Relaxed structures from a DFT study of interstitial H in amorphous In2O3 (in cells of 150 atoms)

They can include metastable forms and reference structures, such as a clean host or a free molecule. Learned potentials proposed many of the starting structures, and made any amorphous part.

A periodic cell (HIn60O90, charge +1), relaxed in r2SCAN:
151
Lattice="12.4862 0 0 0 12.4862 0 0 0 12.4862" pbc="T T T"
In 11.419 6.616 0.032
O 8.156 3.715 0.312
O 0.48 0.745 0.36
O 3.792 3.16 0.512
In 5.924 3.587 0.537
In 2.605 1.383 0.633
In 12.24 2.851 0.568
O 4.486 8.234 0.609
O 4.494 0.158 0.836
In 2.353 7.902 0.771
In 8.092 9.041 0.841
O 2.345 10.383 0.751
In 4.512 10.45 0.917
O 8.552 0.843 1.145
O 12.372 5.053 1.095
In 8.239 5.779 1.093
O 6.614 10.723 1.176
O 11.716 10.671 1.228
In 10.081 11.904 1.272
In 2.375 4.703 1.416
O 9.617 7.521 1.428
O 0.317 8.046 1.354
In 6.441 0.568 1.539
O 6.181 5.353 1.678
O 1.435 2.893 1.87
In 0.912 11.673 1.899
In 8.885 2.772 2.061
In 5.162 7.031 2.216
O 2.907 6.564 2.326
O 8.958 10.383 2.341
O 6.496 2.568 2.365
O 11.038 2.752 2.371
O 2.387 0.491 2.636
O 9.35 4.93 2.698
O 6.998 8.204 2.736
In 11.745 4.681 3.06
O 4.466 10.257 3.054
O 10.875 0.102 3.165
O 3.515 4.089 3.174
In 9.982 7.381 3.436
In 6.863 10.389 3.358
In 0.427 8.511 3.466
O 6.145 12.453 3.557
O 0.89 10.584 3.671
In 3.982 12.202 3.793
In 2.061 2.511 3.857
In 5.316 3.453 3.913
O 11.891 6.61 3.909
In 10.117 10.926 4.112
O 8.846 2.251 4.167
O 1.072 4.431 4.299
O 4.731 7.162 4.262
O 10.958 9.034 4.294
In 11.031 1.858 4.421
In 2.889 5.85 4.441
O 6.695 5.038 4.503
O 2.105 8.059 4.633
O 3.844 1.616 4.679
In 8.747 4.429 4.721
In 6.806 7.362 4.766
In 3.979 9.122 4.787
O 0.613 1.355 4.95
O 8.806 6.631 4.921
O 10.873 4.073 4.986
O 8.258 11.381 4.96
In 7.425 0.891 5.108
O 6.188 9.419 5.158
In 0.959 11.53 5.501
O 6.197 2.583 5.636
O 3.288 11.12 5.564
O 4.122 4.552 5.728
O 11.11 11.307 5.946
In 12.336 5.345 5.99
O 1.889 6.06 6.378
In 6.101 4.813 6.526
O 8.902 8.858 6.512
In 10.981 9.09 6.517
O 0.564 9.691 6.611
O 6.177 12.324 6.628
In 4.599 1.454 6.677
O 10.978 1.819 6.693
In 7.388 10.292 6.699
O 8.391 4.533 6.867
O 6.695 6.894 6.859
O 11.163 6.899 6.929
In 1.822 8.076 6.886
O 3.843 8.614 6.908
O 8.486 1.313 6.997
In 0.572 1.919 7.102
In 8.917 6.758 7.093
In 10.123 12.449 7.339
O 2.813 2.378 7.407
H 6.725 2.611 7.391
O 1.141 12.39 7.387
O 0.524 3.984 7.477
In 2.881 4.513 7.464
In 4.011 10.77 7.616
In 9.531 3.012 7.831
O 6.135 2.407 8.143
In 5.205 7.577 8.23
O 5.873 9.87 8.218
O 4.972 5.177 8.263
O 8.552 11.258 8.306
O 4.276 0.193 8.467
In 7.173 0.492 8.464
In 0.399 10.759 8.597
O 0.916 7.729 8.678
O 11.135 9.486 8.657
O 2.453 10.364 8.921
O 9.396 7.227 9.022
O 11.114 12.118 9.119
O 10.656 4.007 9.23
In 2.649 1.281 9.257
In 11.436 7.389 9.267
O 0.593 1.786 9.381
O 2.27 4.82 9.436
O 8.528 2.018 9.681
In 5.956 3.906 9.656
In 0.23 3.969 9.714
O 3.867 7.445 9.845
O 7.752 4.85 9.944
O 6.448 7.838 9.945
In 9.821 10.476 9.98
O 4.315 2.477 10.155
In 1.919 6.824 10.23
In 6.475 10.004 10.246
O 6.833 12.173 10.356
O 12.382 5.973 10.609
In 8.217 6.866 10.597
O 0.426 11.089 10.776
In 11.934 0.584 10.87
In 9.364 3.833 10.902
In 2.555 10.587 10.979
O 2.849 0.325 11.149
In 4.973 0.479 11.11
In 3.208 4.03 11.133
O 8.318 9.588 11.187
O 4.7 10.618 11.233
O 11.007 8.339 11.268
In 8.4 0.935 11.447
O 5.242 4.882 11.388
In 5.125 6.993 11.447
O 1.68 8.605 11.398
O 1.227 3.327 11.562
O 9.99 11.981 11.595
O 10.712 2.284 11.693
O 9.626 5.746 11.841
O 6.441 1.682 12.075
O 2.74 5.978 12.154
In 12.394 9.541 12.165
O 7.176 7.274 12.436

A periodic cell (HIn60O90, charge +1), relaxed in HSE06:
151
Lattice="12.4862 0 0 0 12.4862 0 0 0 12.4862" pbc="T T T"
O 8.164 3.701 0.322
O 0.524 0.759 0.355
O 3.804 3.158 0.503
In 5.937 3.592 0.536
In 2.625 1.381 0.637
In 12.268 2.862 0.567
O 4.484 8.21 0.611
O 2.367 10.407 0.733
O 4.509 0.153 0.837
In 2.361 7.856 0.766
In 8.087 9.038 0.836
In 4.517 10.444 0.924
O 12.321 5.049 1.086
In 8.249 5.772 1.083
O 8.542 0.841 1.151
O 6.606 10.707 1.198
O 11.738 10.716 1.193
In 10.074 11.9 1.28
In 2.444 4.68 1.436
O 9.587 7.509 1.439
O 0.362 8.076 1.378
In 6.434 0.583 1.565
O 6.191 5.375 1.641
O 1.456 2.91 1.866
In 0.951 11.659 1.876
In 8.905 2.766 2.062
In 5.175 7.032 2.223
O 2.937 6.536 2.331
O 8.965 10.374 2.324
O 6.471 2.578 2.366
O 11.053 2.756 2.376
O 2.401 0.488 2.63
O 9.332 4.91 2.694
O 6.979 8.214 2.743
In 11.746 4.691 3.055
O 4.451 10.264 3.063
O 10.81 0.11 3.184
O 3.527 4.063 3.202
In 9.982 7.396 3.432
In 6.848 10.392 3.359
In 0.423 8.52 3.474
O 6.135 12.457 3.567
O 0.869 10.598 3.665
In 3.974 12.198 3.811
In 2.055 2.51 3.857
In 5.322 3.44 3.931
O 11.876 6.622 3.882
In 10.093 10.923 4.117
O 8.836 2.264 4.167
O 1.073 4.447 4.283
O 4.732 7.173 4.258
O 10.948 9.042 4.297
In 11.03 1.87 4.413
In 2.89 5.85 4.445
O 6.692 5.03 4.508
O 2.103 8.067 4.63
O 3.822 1.598 4.7
In 8.746 4.444 4.709
In 6.796 7.377 4.769
In 3.977 9.12 4.794
O 0.602 1.386 4.94
O 8.788 6.654 4.903
O 8.235 11.375 4.946
O 10.871 4.09 4.975
In 7.427 0.894 5.121
O 6.187 9.424 5.161
In 0.931 11.501 5.499
O 3.286 11.098 5.569
O 6.18 2.575 5.65
O 4.117 4.584 5.74
In 12.333 5.339 5.985
O 11.075 11.291 5.955
O 1.873 6.06 6.371
In 6.099 4.833 6.518
O 8.895 8.869 6.547
In 10.967 9.097 6.53
O 0.545 9.677 6.621
O 6.207 12.341 6.646
In 4.591 1.448 6.681
O 10.986 1.827 6.685
In 7.38 10.308 6.701
O 8.408 4.545 6.85
O 6.691 6.901 6.856
O 11.164 6.908 6.906
In 1.808 8.069 6.88
O 3.827 8.605 6.921
O 8.509 1.326 7
In 0.579 1.915 7.097
In 8.924 6.771 7.075
In 10.143 12.468 7.345
O 2.812 2.394 7.413
H 6.691 2.615 7.386
O 1.076 12.374 7.35
O 0.517 3.979 7.469
In 2.873 4.519 7.458
In 3.987 10.76 7.623
In 9.538 3.025 7.812
O 6.138 2.399 8.159
In 5.209 7.587 8.234
O 5.86 9.878 8.219
O 4.989 5.17 8.252
O 8.559 11.28 8.298
O 4.223 0.195 8.409
In 7.202 0.516 8.465
In 0.392 10.766 8.608
O 0.919 7.721 8.677
O 11.125 9.496 8.685
O 2.439 10.383 8.935
O 9.416 7.161 9.017
O 11.114 12.13 9.13
O 10.659 3.958 9.236
In 2.671 1.313 9.272
In 11.441 7.406 9.272
O 0.618 1.773 9.374
O 2.277 4.825 9.426
O 8.546 1.987 9.705
In 5.933 3.91 9.652
In 0.235 3.96 9.701
O 3.887 7.41 9.855
O 6.465 7.84 9.934
O 7.744 4.802 9.96
In 9.804 10.527 9.971
O 4.316 2.485 10.169
In 1.926 6.826 10.224
In 6.473 10.011 10.24
O 6.804 12.185 10.337
O 12.388 5.962 10.574
In 8.209 6.806 10.566
O 0.424 11.083 10.783
In 11.946 0.59 10.881
In 9.371 3.795 10.903
In 2.557 10.596 10.987
O 2.877 0.329 11.144
In 4.98 0.475 11.14
In 3.199 4.038 11.133
O 8.313 9.65 11.188
O 4.707 10.602 11.243
O 11.05 8.3 11.295
O 5.234 4.887 11.389
In 5.155 6.997 11.446
O 1.699 8.598 11.411
In 8.371 0.912 11.458
O 1.229 3.329 11.538
O 9.983 12.004 11.605
O 10.759 2.294 11.698
O 9.615 5.718 11.828
O 6.438 1.675 12.095
O 2.706 5.952 12.167
In 12.411 9.527 12.177
O 7.204 7.276 12.404
In 11.418 6.572 12.474

A periodic cell (HIn60O90, charge +1), relaxed in r2SCAN:
151
Lattice="12.4862 0 0 0 12.4862 0 0 0 12.4862" pbc="T T T"
In 11.406 6.627 0.019
O 7.129 7.221 0.001
O 8.169 3.727 0.293
O 0.496 0.752 0.366
In 12.239 2.866 0.545
O 3.817 3.168 0.51
In 5.963 3.561 0.453
In 2.634 1.382 0.605
O 4.476 8.226 0.615
O 2.349 10.422 0.742
O 4.506 0.151 0.79
In 2.358 7.86 0.799
In 8.086 9.031 0.833
In 4.507 10.447 0.895
O 8.555 0.819 1.116
O 12.338 5.057 1.066
In 8.246 5.763 1.105
O 6.607 10.704 1.182
O 11.736 10.684 1.234
In 10.087 11.891 1.262
In 2.451 4.677 1.441
O 9.615 7.522 1.414
O 0.338 8.05 1.373
In 6.439 0.538 1.511
O 1.442 2.904 1.829
O 6.131 5.243 1.826
In 0.939 11.697 1.885
In 8.899 2.749 2.041
In 5.22 7.063 2.208
O 6.575 2.542 2.274
O 2.964 6.507 2.348
O 8.958 10.37 2.326
O 11.05 2.755 2.36
O 2.448 0.531 2.65
O 9.351 4.921 2.688
O 7.032 8.183 2.762
In 11.748 4.708 3.035
O 4.464 10.169 3.034
O 10.856 0.103 3.168
O 3.536 3.947 3.226
In 9.972 7.434 3.424
In 6.837 10.366 3.363
In 0.436 8.516 3.477
O 6.047 12.443 3.534
O 0.944 10.593 3.647
In 5.515 3.727 3.668
In 2.005 2.535 3.819
In 3.954 12.087 3.802
O 11.871 6.63 3.906
In 10.065 10.939 4.111
O 8.841 2.276 4.156
O 1.097 4.475 4.258
O 4.762 7.126 4.254
O 10.967 9.07 4.289
In 11.011 1.862 4.418
In 2.915 5.835 4.48
O 6.781 5.061 4.619
O 2.11 8.035 4.632
In 8.826 4.462 4.731
In 6.812 7.332 4.843
In 3.995 9.064 4.814
O 0.596 1.385 4.935
O 8.847 6.663 4.926
O 8.192 11.404 4.915
O 10.924 4.073 4.962
In 7.362 0.929 5.077
O 3.424 1.291 5.082
O 6.188 9.405 5.177
O 5.979 2.503 5.33
In 0.857 11.482 5.487
H 2.698 0.908 5.601
O 3.285 11.021 5.568
O 4.144 4.587 5.775
O 11.085 11.314 5.932
In 12.336 5.366 5.988
O 1.865 6.072 6.398
O 8.874 8.881 6.512
In 10.95 9.08 6.517
In 6.164 4.57 6.625
O 0.532 9.672 6.602
O 10.98 1.827 6.69
In 7.376 10.345 6.712
O 6.159 12.37 6.652
In 4.716 1.612 6.838
O 8.506 1.316 6.914
O 8.472 4.55 6.854
O 6.72 6.806 6.901
O 11.155 6.905 6.948
In 1.827 8.088 6.907
O 3.851 8.573 6.928
In 0.551 1.939 7.12
In 8.903 6.763 7.117
O 1.148 12.4 7.321
In 10.111 12.462 7.339
O 2.81 2.416 7.471
O 0.506 4 7.476
In 2.905 4.556 7.489
In 4.04 10.803 7.608
In 9.505 3.008 7.822
O 6.193 2.646 7.995
In 5.204 7.502 8.222
O 5.87 9.86 8.196
O 4.949 5.225 8.294
O 8.545 11.306 8.305
In 7.17 0.683 8.427
O 4.298 0.217 8.542
O 11.122 9.499 8.649
In 0.397 10.767 8.587
O 0.905 7.79 8.703
O 2.456 10.403 8.895
O 9.379 7.26 9.044
O 11.134 12.12 9.101
O 10.65 3.996 9.228
In 2.634 1.303 9.286
In 11.423 7.408 9.269
O 0.574 1.778 9.374
O 2.248 4.849 9.446
In 5.94 3.89 9.637
O 8.544 2.01 9.653
In 0.22 3.98 9.701
O 3.844 7.476 9.846
O 7.742 4.844 9.956
O 6.432 7.841 9.959
In 9.801 10.479 9.958
O 4.291 2.484 10.182
In 1.903 6.844 10.234
In 6.483 10.022 10.201
O 6.845 12.193 10.285
O 12.371 5.984 10.599
In 8.182 6.848 10.6
O 0.434 11.086 10.768
In 11.935 0.576 10.866
In 9.368 3.841 10.893
In 4.977 0.458 11.043
In 2.563 10.582 10.96
O 2.843 0.316 11.15
In 3.199 4.048 11.13
O 8.302 9.581 11.189
O 4.71 10.609 11.213
O 11.024 8.358 11.277
In 8.405 0.904 11.412
O 5.249 4.893 11.39
In 5.091 7.004 11.43
O 1.702 8.608 11.43
O 1.227 3.31 11.534
O 10 11.964 11.577
O 10.701 2.271 11.69
O 9.61 5.761 11.835
O 6.454 1.66 12.025
O 2.74 5.972 12.168
In 12.416 9.55 12.175

A periodic cell (HIn60O90, charge +1), relaxed in HSE06:
151
Lattice="12.4862 0 0 0 12.4862 0 0 0 12.4862" pbc="T T T"
O 8.182 3.716 0.295
O 0.539 0.774 0.365
In 5.988 3.56 0.439
In 12.265 2.887 0.542
O 3.843 3.141 0.493
In 2.652 1.367 0.609
O 4.464 8.198 0.628
O 2.364 10.483 0.714
O 4.523 0.145 0.788
In 2.362 7.783 0.8
In 8.077 9.028 0.828
In 4.503 10.439 0.903
O 12.231 5.052 1.049
O 8.55 0.818 1.114
In 8.25 5.757 1.094
O 6.595 10.688 1.202
O 11.755 10.731 1.198
In 10.079 11.888 1.264
O 9.584 7.511 1.425
O 0.396 8.09 1.412
In 6.439 0.542 1.526
In 2.582 4.631 1.474
O 1.465 2.937 1.823
O 6.131 5.25 1.804
In 0.964 11.697 1.87
In 8.916 2.747 2.041
In 5.232 7.061 2.224
O 6.58 2.545 2.26
O 8.965 10.363 2.304
O 11.065 2.758 2.368
O 3 6.467 2.368
O 2.46 0.532 2.65
O 9.319 4.899 2.685
O 7.011 8.192 2.766
In 11.763 4.715 3.032
O 4.447 10.177 3.043
O 10.798 0.107 3.183
O 3.571 3.894 3.257
In 9.98 7.439 3.421
In 6.816 10.364 3.364
In 0.437 8.529 3.495
O 6.037 12.446 3.537
O 0.92 10.614 3.648
In 5.547 3.705 3.665
In 1.996 2.529 3.816
In 3.951 12.085 3.818
O 11.866 6.639 3.885
In 10.039 10.934 4.109
O 8.835 2.288 4.157
O 1.109 4.485 4.247
O 4.763 7.14 4.26
O 10.957 9.076 4.292
In 11.004 1.875 4.409
In 2.916 5.837 4.495
O 6.776 5.055 4.626
O 2.111 8.046 4.638
In 8.827 4.477 4.723
In 3.999 9.066 4.829
O 0.58 1.416 4.925
O 10.925 4.096 4.95
O 8.831 6.684 4.91
In 6.803 7.339 4.85
O 8.171 11.396 4.899
In 7.369 0.932 5.087
O 3.406 1.273 5.095
O 6.191 9.406 5.181
O 5.971 2.493 5.329
In 0.802 11.47 5.485
H 2.687 0.889 5.616
O 3.312 11.004 5.578
O 4.133 4.622 5.792
O 11.05 11.304 5.935
In 12.331 5.363 5.988
O 1.844 6.075 6.396
O 8.869 8.892 6.547
In 10.935 9.089 6.53
In 6.155 4.578 6.62
O 0.513 9.666 6.614
O 10.986 1.834 6.684
In 7.37 10.36 6.715
O 6.197 12.392 6.661
In 4.713 1.608 6.834
O 8.483 4.559 6.842
O 8.526 1.331 6.919
O 6.72 6.809 6.901
O 11.154 6.918 6.93
In 1.812 8.086 6.904
O 3.836 8.559 6.948
In 0.554 1.938 7.115
In 8.905 6.774 7.105
O 1.1 12.389 7.287
In 10.126 12.481 7.344
O 2.811 2.432 7.469
O 0.497 3.995 7.47
In 2.894 4.562 7.487
In 4.017 10.79 7.619
In 9.512 3.021 7.81
O 6.182 2.652 7.991
In 5.2 7.493 8.228
O 5.861 9.879 8.197
O 4.958 5.229 8.285
O 8.554 11.33 8.296
In 7.185 0.707 8.42
O 4.255 0.221 8.48
In 0.39 10.774 8.601
O 0.908 7.791 8.706
O 11.11 9.509 8.674
O 2.441 10.422 8.913
O 9.396 7.198 9.042
O 11.14 12.132 9.106
O 10.652 3.955 9.235
In 2.654 1.326 9.287
In 11.426 7.425 9.272
O 0.599 1.764 9.363
O 2.253 4.856 9.44
In 5.916 3.896 9.626
O 8.555 1.993 9.667
In 0.223 3.974 9.689
O 3.856 7.437 9.865
In 9.786 10.529 9.948
O 7.728 4.799 9.97
O 6.439 7.842 9.951
O 4.296 2.492 10.184
In 1.903 6.846 10.233
In 6.476 10.029 10.194
O 6.817 12.209 10.26
O 12.373 5.978 10.565
In 8.163 6.796 10.567
O 0.431 11.081 10.778
In 11.948 0.585 10.875
In 9.372 3.811 10.893
In 2.563 10.597 10.972
O 2.871 0.328 11.138
In 4.984 0.457 11.068
In 3.187 4.046 11.128
O 8.293 9.639 11.186
O 4.715 10.598 11.223
O 11.07 8.33 11.307
In 8.38 0.886 11.412
O 5.24 4.893 11.392
In 5.115 7.006 11.436
O 1.225 3.314 11.506
O 1.73 8.596 11.456
O 9.991 11.988 11.577
O 10.748 2.282 11.689
O 9.583 5.747 11.812
O 6.456 1.651 12.035
O 2.714 5.927 12.193
In 12.446 9.536 12.197
In 11.381 6.59 12.457
O 7.145 7.221 12.464

A periodic cell (HIn60O90, charge -1), relaxed in r2SCAN:
151
Lattice="12.4862 0 0 0 12.4862 0 0 0 12.4862" pbc="T T T"
In 11.43 6.638 0.028
O 0.424 0.782 0.294
O 8.128 3.733 0.3
In 12.196 2.874 0.544
In 5.891 3.597 0.537
In 2.556 1.437 0.622
O 3.752 3.21 0.568
O 4.514 8.212 0.619
In 2.365 7.968 0.805
O 2.391 10.362 0.771
In 8.156 9.057 0.853
In 4.595 10.399 0.93
O 11.718 10.733 1.021
O 8.579 0.889 1.12
O 12.355 5.078 1.087
In 8.213 5.785 1.082
O 4.486 0.107 1.16
O 6.705 10.698 1.168
In 10.098 11.95 1.233
O 0.305 8.074 1.318
O 9.635 7.513 1.411
In 2.335 4.769 1.455
In 6.51 0.547 1.572
O 6.165 5.363 1.711
In 0.887 11.614 1.845
O 1.379 2.96 1.878
In 8.854 2.803 2.07
O 6.519 2.585 2.342
O 11.007 2.792 2.35
O 2.902 6.622 2.344
In 5.182 7.067 2.269
O 9.05 10.39 2.281
O 2.21 0.528 2.548
O 9.305 4.97 2.721
O 7.082 8.144 2.835
O 4.646 10.134 3.013
O 10.813 0.169 3.135
In 11.741 4.679 3.057
O 3.491 4.168 3.183
In 9.858 7.311 3.434
In 6.886 10.338 3.409
In 3.986 12.249 3.443
In 0.319 8.463 3.465
O 0.301 10.579 3.572
O 6.195 12.415 3.566
In 2.041 2.52 3.845
In 5.291 3.456 3.873
O 11.818 6.594 3.877
In 10.204 10.901 4.036
O 8.864 2.264 4.168
O 1.06 4.452 4.315
O 4.683 7.183 4.308
O 10.8 8.933 4.345
In 11.029 1.875 4.438
O 3.849 1.625 4.481
In 2.907 5.852 4.485
O 6.659 5.003 4.601
O 2.033 8.048 4.618
In 8.714 4.417 4.747
O 2.819 11.02 4.746
In 3.944 9.184 4.811
In 6.744 7.295 4.886
O 8.3 11.311 4.912
O 0.606 1.359 4.951
O 10.866 4.072 4.986
O 8.782 6.598 4.997
In 7.484 0.85 5.114
O 6.154 9.39 5.23
In 0.819 11.498 5.386
O 6.203 2.488 5.468
O 4.123 4.462 5.755
O 11.039 11.281 5.94
H 3.313 11.677 5.909
In 12.34 5.296 6.013
O 1.895 6.046 6.435
In 10.857 9.066 6.507
In 4.66 1.436 6.559
O 8.794 8.821 6.643
O 0.476 9.659 6.574
O 11.028 1.808 6.706
In 6.142 4.487 6.659
In 7.33 10.362 6.74
O 6.34 12.36 6.673
In 1.761 8.068 6.833
O 3.668 12.091 6.755
O 8.447 4.524 6.888
O 6.67 6.769 6.929
O 8.52 1.348 7.013
O 11.235 6.892 6.969
O 3.751 8.731 6.965
In 0.634 1.833 7.142
In 8.856 6.714 7.153
O 0.987 12.256 7.334
In 10.08 12.455 7.321
O 2.868 2.307 7.445
O 0.567 3.925 7.472
In 2.929 4.473 7.496
In 9.54 2.999 7.825
O 6.024 2.64 8.021
In 5.191 7.549 8.218
O 4.897 5.255 8.284
O 5.871 9.842 8.291
In 3.925 10.731 8.268
O 8.531 11.308 8.312
In 7.043 0.739 8.491
In 0.285 10.71 8.537
O 11.028 9.499 8.646
O 0.97 8.057 8.758
O 9.455 7.1 9.047
O 4.662 0.217 9.051
O 11.099 12.161 9.11
O 10.679 3.981 9.223
In 11.469 7.423 9.229
In 2.839 1.362 9.351
O 0.721 1.751 9.39
O 2.249 4.882 9.435
O 8.438 2.133 9.698
In 5.916 3.935 9.651
In 0.248 3.967 9.689
O 3.869 7.544 9.872
In 9.752 10.586 9.942
O 7.697 4.938 9.995
O 6.462 7.848 9.953
In 1.926 6.881 10.211
O 4.266 2.623 10.276
In 6.582 10.033 10.253
O 7.041 12.17 10.41
O 12.414 6.004 10.54
In 8.247 6.952 10.627
O 0.521 11.076 10.636
In 11.968 0.605 10.832
In 9.33 3.899 10.865
In 2.645 10.591 10.882
In 5.066 0.41 11.125
In 3.168 4.136 11.188
O 11.051 8.307 11.238
O 8.406 9.496 11.168
O 2.917 0.341 11.281
O 4.821 10.632 11.313
In 8.442 1.001 11.439
O 5.225 4.936 11.426
In 5.161 7.031 11.445
O 1.751 8.656 11.395
O 1.193 3.354 11.555
O 10.013 12.027 11.565
O 10.665 2.318 11.654
O 9.634 5.763 11.855
O 6.399 1.65 12.132
In 12.43 9.542 12.057
O 2.666 6.029 12.174
O 7.184 7.312 12.472

A periodic cell (HIn60O90, charge -1), relaxed in HSE06:
151
Lattice="12.4862 0 0 0 12.4862 0 0 0 12.4862" pbc="T T T"
O 0.459 0.804 0.278
O 8.126 3.717 0.308
In 12.219 2.884 0.545
In 5.896 3.6 0.536
In 2.577 1.435 0.629
O 3.758 3.213 0.562
O 4.514 8.197 0.619
O 2.41 10.366 0.741
In 2.372 7.942 0.788
In 8.151 9.051 0.852
In 4.598 10.396 0.941
O 11.751 10.781 0.969
O 8.568 0.88 1.125
O 12.314 5.071 1.084
In 8.219 5.776 1.077
O 4.49 0.092 1.198
O 6.701 10.674 1.207
In 10.098 11.94 1.237
O 0.333 8.091 1.32
O 9.601 7.495 1.431
In 2.38 4.759 1.471
In 6.498 0.56 1.595
O 6.17 5.384 1.682
In 0.92 11.601 1.819
O 1.399 2.976 1.873
In 8.867 2.795 2.07
O 6.497 2.593 2.341
O 2.914 6.613 2.341
In 5.181 7.065 2.273
O 9.082 10.371 2.253
O 11.02 2.789 2.357
O 2.208 0.526 2.538
O 9.283 4.935 2.715
O 7.045 8.154 2.848
O 4.618 10.14 3.026
In 11.732 4.687 3.054
O 10.769 0.157 3.152
O 3.502 4.165 3.203
In 9.864 7.338 3.441
In 6.84 10.332 3.417
In 0.326 8.466 3.455
O 0.343 10.576 3.55
In 3.973 12.255 3.454
O 6.182 12.419 3.576
In 2.029 2.527 3.844
O 11.805 6.61 3.839
In 5.287 3.438 3.889
In 10.158 10.899 4.047
O 8.855 2.268 4.169
O 1.055 4.468 4.301
O 4.674 7.186 4.304
O 10.811 8.953 4.348
In 11.024 1.88 4.428
O 3.824 1.625 4.489
In 2.91 5.85 4.49
O 6.654 4.985 4.616
O 2.026 8.057 4.623
In 8.714 4.428 4.737
In 3.935 9.184 4.823
O 2.829 11.03 4.777
O 0.593 1.387 4.941
In 6.724 7.294 4.889
O 8.263 11.302 4.897
O 10.865 4.088 4.977
O 8.761 6.614 4.973
In 7.475 0.85 5.124
O 6.145 9.388 5.243
In 0.812 11.473 5.373
O 6.179 2.467 5.479
O 4.12 4.474 5.767
O 11.016 11.273 5.939
H 3.314 11.679 5.938
In 12.343 5.29 6.012
O 1.887 6.045 6.423
In 10.864 9.075 6.516
In 4.649 1.433 6.573
O 8.809 8.833 6.65
O 0.474 9.661 6.599
O 11.029 1.814 6.699
In 6.142 4.485 6.658
In 7.33 10.363 6.745
O 6.353 12.368 6.692
In 1.761 8.067 6.834
O 3.673 12.09 6.779
O 8.459 4.533 6.874
O 6.675 6.781 6.928
O 11.227 6.895 6.948
O 8.534 1.354 7.014
O 3.748 8.714 6.972
In 0.636 1.834 7.134
In 8.861 6.731 7.132
O 0.951 12.26 7.295
In 10.095 12.469 7.322
O 2.872 2.315 7.454
O 0.563 3.92 7.466
In 2.928 4.478 7.494
In 9.545 3.009 7.811
O 6.04 2.653 8.028
In 5.193 7.549 8.223
O 4.909 5.26 8.269
O 5.874 9.851 8.302
In 3.936 10.747 8.296
O 8.552 11.316 8.293
In 7.061 0.761 8.486
In 0.267 10.748 8.537
O 0.964 8.002 8.741
O 11.034 9.511 8.668
O 9.458 7.077 9.037
O 4.65 0.243 9.059
O 11.1 12.178 9.117
O 10.679 3.943 9.229
In 11.465 7.43 9.23
In 2.846 1.387 9.369
O 0.736 1.739 9.384
O 2.25 4.885 9.425
In 5.892 3.951 9.647
O 8.458 2.107 9.718
In 0.249 3.966 9.68
O 3.885 7.505 9.884
O 6.474 7.844 9.948
In 9.743 10.619 9.935
O 7.693 4.895 10.011
In 1.929 6.877 10.204
O 4.256 2.659 10.269
In 6.588 10.028 10.256
O 7.038 12.173 10.382
O 12.41 5.997 10.517
In 8.238 6.891 10.601
O 0.529 11.07 10.625
In 11.973 0.617 10.843
In 9.338 3.866 10.871
In 2.65 10.595 10.888
In 5.075 0.39 11.115
In 3.154 4.147 11.189
O 8.406 9.55 11.175
O 2.946 0.355 11.294
O 11.077 8.281 11.256
O 4.845 10.634 11.329
In 8.412 0.978 11.449
O 5.219 4.944 11.431
In 5.185 7.033 11.448
O 1.76 8.65 11.389
O 1.187 3.37 11.534
O 10.007 12.048 11.568
O 10.702 2.33 11.664
O 9.627 5.741 11.847
O 6.379 1.626 12.145
In 12.443 9.529 12.053
O 2.633 6.01 12.185
O 7.211 7.311 12.446
In 11.433 6.603 12.481
